Computed values

bare Ir(111), surface Ir atom (bonded to H and 9 Ir; level with the adsorbate-free surface's top heavy atom; one of 3 alike) beside the adsorbed product of the step OMe* → H2C=O* + H* (earlier: OMe is adsorbed alone), coverage 0.98 per nm² | RPBE ΔSCF on r²SCAN+rVV10 geometries (remark: the product may have lower forms) | Ir 4f7/2 core-level binding energy (CLBE, Fermi-level reference, aligned to one measured peak) 60.36 eV | ΔBE(Ir 4f7/2) vs. the substrate peak -0.45 eV